First-principles data

ordered CuW0.5Mo0.5O4 [C2/m]; r2SCAN meta-GGA; mass per unit volume 5.55 g cm⁻³; energy relative to competing phases 66 meV/atom; cohesive energy of the solid 5.33 eV atom⁻¹
ordered Mg0.25Zn2.75Ni2Ge [Imm2]; r²SCAN+rVV10; bulk modulus 141 GPa
SrNd2O4 [Cmcm]; DFT (PBEsol); shear modulus 41 GPa; Young's modulus E 109 GPa
trigonal BaSi2 [P-3m1]; r²SCAN+rVV10; shear modulus 43 GPa; Young's modulus E 104 GPa
ordered Hf0.5Zr0.5O2 [P-4m2], V_O center; the study of a defect in DD-RSH-CAM (with r²SCAN's lattice and size correction); depth of the defect donor level below the conduction band edge (DD-RSH-CAM functional) 1.68 eV
Ba2CO4 [Pnma]; r2SCAN meta-GGA; average volume per atom 14.1 A^3/atom
AgC12As4N12F31 [P1]; HSE06+D3; calculated direct gap Eg^dir 3.87 eV; mass per unit volume 2.47 g cm⁻³
(0001) Ni3GeBi surface [P-6m2]; RPBE (remark: relaxed again to a volume 8% larger than its try's); RPBE-calculated hydrogen adsorption energy ΔE_H* 0.12 eV
Tb7MnBr12 [R-3]; HSE06 hybrid DFT (remark: 4f levels left out); calculated energy band gap 0.79 eV
KCr3Ir2S8 [C2/m]; r2SCAN meta-GGA; mass per unit volume 5.34 g cm⁻³; energy relative to competing phases 22 meV/atom; cohesive energy of the solid 4.43 eV atom⁻¹
(30-1) Ti11IrO24 surface [C2], on: cation; r²SCAN+U; O adsorption energy at a metal or metalloid cation site 1.28 eV
YCu3S3 [R-3]; HSE06 hybrid DFT; calculated energy band gap 2.21 eV; vs experiment: YCu3S3 (trigonal, P-3): band gap = 1.78 eV (conductivity)
Co2HfAl [Fm-3m]; r2SCAN meta-GGA; bulk modulus 162 GPa
Ba2CuInO3Te [P4/nmm]; HSE06 hybrid DFT; calculated energy band gap 0.84 eV
Ni3Ta7O20 [C2/m]; r2SCAN meta-GGA (remark: the magnetic order is undecided); net magnetization 0.00 μ_B/atom
Ca3Y2GeS4 [C2/m]; r2SCAN meta-GGA; shear modulus 48 GPa; Young's modulus E 116 GPa
In4SiTe3Se [Pa-3]; r²SCAN+rVV10; average surface energy γ_avg of the Wulff particle 0.60 J m-2; flatness of the equilibrium crystal habit 1; elongation of the equilibrium crystal shape 1; Wulff crystal sphericity 0.96; nanoparticle formation energy (size 5 nm) -0.237 eV atom⁻¹
In4W6N9 [P-62m]; r²SCAN+rVV10; elongation of the equilibrium crystal shape 1; flatness of the equilibrium crystal habit 6.11; Wulff area fraction of the main facet family 76 %; average surface energy γ_avg of the Wulff particle 0.63 J m-2; nanoparticle formation energy (size 5 nm) -0.272 eV atom⁻¹
KMn4Se8 [R-3m]; r2SCAN meta-GGA; maximum local moment m_max 3.77 Bohr magnetons; magnetic polarization J 0.49 T; Fermi-level spin polarization magnitude 100 %; energy of the lowest non-ferromagnetic order relative to the ferromagnetic state 70 meV per magnetic atom
Cs2AgYF6 [Fm-3m]; HSE06 hybrid DFT; calculated energy band gap 5.29 eV
SrAl3 [Cmcm]; RPA on RPBE's orbitals, for r²SCAN's lowest face; surface formation energy calculated within the random-phase approximation (RPA) 0.89 J m-2
MgTiN2 [Fdd2]; r2SCAN meta-GGA; shear modulus 128 GPa; Young's modulus E 307 GPa
Se8S [C2]; HSE06 hybrid DFT; calculated energy band gap 1.74 eV
NaYb2HfTa7C9 [R3m], ISPIN = 1; r2SCAN meta-GGA; average volume per atom 13.4 A^3/atom